Calculated properties

We ran ωB97M-V/SMD//B3LYP-D4 on Ga-O bond breaking by OH⁻(aq) in Ga2O3 modeled as a Ga(OH)2(H2O)-OGa(OH)2(H2O) cluster (3 more waters included explicitly, 1 mol dm⁻³ etchant, proceeds by hydrolysis) (remark: this method missed its lab check; the metal has fewer neighbors than in many solids, so may react far more easily than its film; the metal may hold too few waters; ωB97M-V's barriers on metals are below measured ones; forms with a further bridge, which can be much lower, were left out) and found that its gas-phase ΔEel part of the activation Gibbs energy at 25 °C is 17.1 kJ mol⁻¹, its implicit solvation term in ΔG‡ (25 °C) is 11.4 kJ mol⁻¹, its zero-point energy contribution to the Gibbs free energy of activation at 25 °C is -3.1 kJ mol⁻¹, its thermal enthalpy contribution to ΔG‡ at 25 °C is -2.3 kJ mol⁻¹ and its entropic contribution (−TΔS‡) to the Gibbs free energy of activation at 25 °C is 5.0 kJ mol⁻¹.
When the aqueous cleavage of the Si-Cl bond of Si(OSiH3)(OH)2-Cl (a cluster model of SiO2 with leftover Cl) by acid hydrolysis with H3O⁺ (3 additional explicit water molecules, 1 M etchant, associative mechanism) is calculated with ωB97M-V/SMD//B3LYP-D4 (remark: this method missed its lab check; probably too high, as the hydronium must stay beside the bond), the gas-phase ΔEel part of the activation Gibbs energy at 25 °C is 83.3 kJ mol⁻¹, the implicit solvation term in ΔG‡ (25 °C) is -93.3 kJ mol⁻¹, the zero-point energy contribution to the Gibbs free energy of activation at 25 °C is 9.7 kJ mol⁻¹, the thermal enthalpy contribution to ΔG‡ at 25 °C is -7.0 kJ mol⁻¹ and the entropic contribution (−TΔS‡) to the Gibbs free energy of activation at 25 °C is 68.5 kJ mol⁻¹.
We ran ωB97M-V/SMD//B3LYP-D4 on neutral Ge–O bond hydrolysis in GeCl(OH)2–OGeH3 (GeO2 cluster model) in water (neat H₂O, associative path, 3 added explicit H₂O) (remark: this method missed its lab check) and found that its gas-phase ΔEel part of the activation Gibbs energy at 25 °C is -40.4 kJ mol⁻¹, its implicit solvation term in ΔG‡ (25 °C) is 16.5 kJ mol⁻¹, its zero-point energy contribution to the Gibbs free energy of activation at 25 °C is 6.2 kJ mol⁻¹, its thermal enthalpy contribution to ΔG‡ at 25 °C is -0.9 kJ mol⁻¹ and its entropic contribution (−TΔS‡) to the Gibbs free energy of activation at 25 °C is 46.8 kJ mol⁻¹.
When the aqueous oxidation of the Ge-H bond of Ge(GeH3)2(SiH3)-H (a cluster model of SiGe) by peracetic acid (3 further explicit waters, etchant at 1 mol/L, one-step oxidation) is calculated with ωB97M-V/SMD//B3LYP-D4 (remark: this method missed its lab check; B3LYP-D4 and ωB97M-V disagree, so the saddle may be misplaced; probably too high, as this functional overestimates saddles with a long O-O bond; ωB97M-V's barriers for Ge and SiGe are far above those from measured etch rates), the gas-phase ΔEel part of the activation Gibbs energy at 25 °C is 94.0 kJ mol⁻¹, the implicit solvation term in ΔG‡ (25 °C) is -21.6 kJ mol⁻¹, the zero-point energy contribution to the Gibbs free energy of activation at 25 °C is -3.6 kJ mol⁻¹, the thermal enthalpy contribution to ΔG‡ at 25 °C is 2.8 kJ mol⁻¹ and the entropic contribution (−TΔS‡) to the Gibbs free energy of activation at 25 °C is 49.4 kJ mol⁻¹.
When the aqueous cleavage of the Ga-O bond of Ga(OH)2(H2O)-OZn(OH)(H2O)2 (a cluster model of an oxide of In, Ga, Zn or Sn, such as IGZO or ITO) by HF with H3O⁺ (3 additional explicit water molecules, 1 M preassociated etchant, incoming ligand binds to the metal first) is calculated with ωB97M-V/SMD//B3LYP-D4 (remark: this method missed its lab check; the metal has fewer neighbors than in many solids, so may react far more easily than its film; the metal may hold too few waters; ωB97M-V's barriers on metals are below measured ones; forms with a further bridge, which can be much lower, were left out), the gas-phase ΔEel part of the activation Gibbs energy at 25 °C is 110.9 kJ mol⁻¹, the implicit solvation term in ΔG‡ (25 °C) is -39.1 kJ mol⁻¹, the zero-point energy contribution to the Gibbs free energy of activation at 25 °C is -6.2 kJ mol⁻¹, the thermal enthalpy contribution to ΔG‡ at 25 °C is -3.7 kJ mol⁻¹ and the entropic contribution (−TΔS‡) to the Gibbs free energy of activation at 25 °C is 6.7 kJ mol⁻¹.
We ran ωB97M-V/SMD//B3LYP-D4 on Si-Ge bond breaking by OH⁻(aq) in SiGe modeled as a SiH(GeH3)(SiH3)-GeH3 cluster (3 more waters included explicitly, 1 mol dm⁻³ etchant, proceeds directly with no adduct) (remark: this method missed its lab check; ωB97M-V's barriers for Ge and SiGe are far above those from measured etch rates) and found that its gas-phase ΔEel part of the activation Gibbs energy at 25 °C is -65.1 kJ mol⁻¹, its implicit solvation term in ΔG‡ (25 °C) is 69.0 kJ mol⁻¹, its zero-point energy contribution to the Gibbs free energy of activation at 25 °C is 6.4 kJ mol⁻¹, its thermal enthalpy contribution to ΔG‡ at 25 °C is -1.0 kJ mol⁻¹ and its entropic contribution (−TΔS‡) to the Gibbs free energy of activation at 25 °C is 57.0 kJ mol⁻¹.
When the aqueous cleavage of the In-P bond of InCl2(H2O)-PH2 (a cluster model of InP) by HCl (3 further explicit waters, etchant at 1 mol/L, its parts already together, a path on which the metal first binds the new group) is calculated with ωB97M-V/SMD//B3LYP-D4 (remark: this method missed its lab check; the metal has fewer neighbors than in many solids, so may react far more easily than its film; the metal may hold too few waters; ωB97M-V's barriers on metals are below measured ones), the gas-phase ΔEel part of the activation Gibbs energy at 25 °C is 72.8 kJ mol⁻¹, the implicit solvation term in ΔG‡ (25 °C) is -18.3 kJ mol⁻¹, the zero-point energy contribution to the Gibbs free energy of activation at 25 °C is -9.0 kJ mol⁻¹, the thermal enthalpy contribution to ΔG‡ at 25 °C is -2.6 kJ mol⁻¹ and the entropic contribution (−TΔS‡) to the Gibbs free energy of activation at 25 °C is 6.1 kJ mol⁻¹.
We ran ωB97M-V/SMD//B3LYP-D4 on the aqueous cleavage of the W-O bond of WO2(OH)-OWO2OH (a cluster model of WO3) by H2O2 (keeping its O-O bond) (3 further explicit waters, etchant at 1 mol/L, a path on which the metal first binds the new group) (remark: this method missed its lab check; a lower path may exist; the metal has fewer neighbors than in many solids, so may react far more easily than its film; the metal may hold too few waters; ωB97M-V's barriers on metals are below measured ones; forms with a further bridge, which can be much lower, were left out) and found that its gas-phase ΔEel part of the activation Gibbs energy at 25 °C is 109.4 kJ mol⁻¹, its implicit solvation term in ΔG‡ (25 °C) is -35.2 kJ mol⁻¹, its zero-point energy contribution to the Gibbs free energy of activation at 25 °C is -10.0 kJ mol⁻¹, its thermal enthalpy contribution to ΔG‡ at 25 °C is -3.4 kJ mol⁻¹ and its entropic contribution (−TΔS‡) to the Gibbs free energy of activation at 25 °C is 5.6 kJ mol⁻¹.